Calculated properties

CoIrSi2 (Pmn21)
functional: MACE-MPA-0 (machine-learned potential)
remark: doubtful: it relaxed to a cell whose proportions differ from the given one's by over 8%
volume: 13.2 Å³ per atom

Ba4KOSb3 (I4/mcm), (010) in-plane biaxial strain of -2.25%
functional: r2SCAN+D4
theoretical band gap: 1.28 eV

ordered Sr0.5Ca0.5Cd2Sb2 (P-3m1), (0001) in-plane biaxial strain of -0.5%
functional: MACE-MPA-0 (machine-learned potential)
energy relative to the unstrained cell: 0.377 meV/atom
mean in-plane stress, positive in tension: -0.396 GPa

Ni6MgAlC2 (P4/mmm), at 15 GPa
functional: r2SCAN meta-GGA
density of states within about 0.2 eV of the Fermi level: 0.483 states/eV per atom

Nb6P7Ta (P-6m2)
functional: RPBE
remark: doubtful: it includes the strain energy of another functional's geometry
formation energy: -0.97 eV per atom

BiCa2NbO6 (P4/mmm)
functional: DFT (PBE)
remark: doubtful
density of states within about 0.2 eV of the Fermi level: 0.129 states/eV per atom

B2SiV5 (I4/mcm), -1.2% [100] uniaxial strain
functional: PET-OMat-S (machine-learned potential)
energy relative to the unstrained cell: 2.264 meV/atom
uniaxial stress, positive in tension: -5.349 GPa

HfSSe, 2D slab
functional: DFT (PBEsol)
electron affinity: 5.74 eV